[r2SCAN] rhombohedral CsMg₄Pb₂ in #166: E_form = -0.2 eV/atom
[r2SCAN] tetragonal SrPdSi₃ in #107: electric field gradient (EFG) V_zz at strontium nuclei = 2.27 ×10²¹ V/m², asymmetry parameter η of the Sr EFG tensor = 0.00, absolute value of eQV_zz/h at the strontium nucleus = 16.8 MHz, highest Sr NQR frequency = 2.79 MHz
[r2SCAN] triclinic Li₆Ir₂O₇ in #2: density-of-states mass of conduction electrons = 7.9 m0, effective DOS N_c (T = 300 K) = 5.6e+20 per cm³, energy distance from the lowest conduction band to the next = 1.23 eV, effective mass of a hole (m*_h) = 4.1 m0, effective hole mass for density of states calculations = 5.5 m0, effective DOS N_v (T = 300 K) = 3.3e+20 per cm³
[r2SCAN] tetragonal NaPu(SO₄)₂ in #82: on-site magnetic moment m_Pu = 4.54 μ_B
[r2SCAN with spin–orbit coupling] Na2AgBiBr6 in R3: VB spin splitting = 0.00 meV, spin-splitting parameter α of the valence band = 0.12 eV Å, spin-splitting energy ΔE (CB) = 6 meV, linear spin-splitting coefficient of the conduction band = 0.11 eV Å
[r2SCAN+rVV10] orthorhombic Ba₃TaP₃O in #62: density-of-states mass of conduction electrons = 1.9 m0, effective DOS N_c (T = 300 K) = 6.5e+19 per cm³, energy distance from the lowest conduction band to the next = 0.00 eV, effective mass of a hole (m*_h) = 1.0 m0, effective hole mass for density of states calculations = 1.3 m0, effective DOS N_v (T = 300 K) = 3.9e+19 per cm³
[r2SCAN] Mg2Pt5B in I4mm: cell volume per atom = 16 Å3/atom
[r2SCAN] orthorhombic YAu₇Al₅ in #44: occupation n_4d per Y atom = 2.2, yttrium 4d band centre (filled states only, Fermi level at zero) = -3.19 eV, occupation n_5d per Au atom = 9.6, gold 5d band centre (filled states only, Fermi level at zero) = -5.38 eV, occupation n_3p per Al atom = 2.5, aluminum 3p band centre (filled states only, Fermi level at zero) = -4.53 eV